DFT results

We ran HSE06 hybrid DFT on an O atom (bonded to 3 Si at 1.70 to 1.83 Å; 4.1 Å from the defect's centre; 2.0 Å into the amorphous SiO2 from the interface) at an O vacancy (charge +2; 3.1 Å into the amorphous SiO2 from the interface) in a stack of amorphous SiO<sub>2</sub> with an amorphous Al<sub>2</sub>O<sub>3</sub> overlayer (remark: one small model of the interface; atoms move off their sites) and found that its ground-state intrinsic atomic orbital (IAO) charge on the oxygen atom is -0.84 e. When an O atom (bonded to 1 Zn at 1.93 Å, 2 Ga at 1.99 to 2.10 Å and 1 In at 2.14 Å; 2.4 Å from the defect's centre; 3.9 Å into the amorphous InGaZnO4 from the interface) at an O vacancy (charge 0; 3.9 Å into the amorphous InGaZnO4 from the interface) in a stack of amorphous Al2O3 on amorphous InGaZnO4 is calculated with HSE06 hybrid DFT (remark: one small model of the interface; includes a wider rearrangement of the stack), the ground-state intrinsic atomic orbital (IAO) charge on the oxygen atom is -0.91 e. We ran HSE06 hybrid DFT on an O atom (bonded to 2 Si at 1.60 to 1.64 Å with an angle of 123°; 3.5 Å from the defect's centre; 5.9 Å into the amorphous SiO2 from the other interface) at an O vacancy (charge 0; 5.7 Å into the amorphous SiO2 from the interface) in a stack of model 2 of the amorphous SiO<sub>2</sub>/amorphous InGaZnO<sub>4</sub> heterostructure (remark: one small model of the interface) and found that its ground-state intrinsic atomic orbital (IAO) charge on the oxygen atom is -0.95 e. When an O atom (bonded to 3 Si at 1.75 to 1.89 Å; 1.8 Å from the defect's centre; 1.4 Å into the amorphous SiO2 from the interface) at a Si dangling bond (backed by three O) (charge +1; 1.0 Å into the amorphous SiO2 from the interface) in a stack of SiO2 on Si(111) (model 2) is calculated with HSE06 hybrid DFT (remark: one small model of the interface), the ground-state intrinsic atomic orbital (IAO) charge on the oxygen atom is -0.82 e. When an O atom (bonded to 4 Hf at 2.09 to 2.39 Å; 4.6 Å from the defect's centre; 5.1 Å into the amorphous HfO2 from the other interface) at an O vacancy (charge +2; 4.2 Å into the amorphous HfO2 from the interface) in a stack of a-HfO<sub>2</sub> on monolayer MoS<sub>2</sub> is calculated with HSE06 on HSE06+D3(BJ) geometries (remark: one small model of the interface), the ground-state intrinsic atomic orbital (IAO) charge on the oxygen atom is -0.80 e. When an O atom (bonded to 3 Al at 1.71 to 1.86 Å; 6.0 Å into the amorphous Al2O3 from the interface) in a stack of Al<sub>2</sub>O<sub>3</sub> on GaSb(001) with Ga termination is calculated with HSE06 hybrid DFT (remark: one small model of the interface), the ground-state intrinsic atomic orbital (IAO) charge on the oxygen atom is -0.91 e.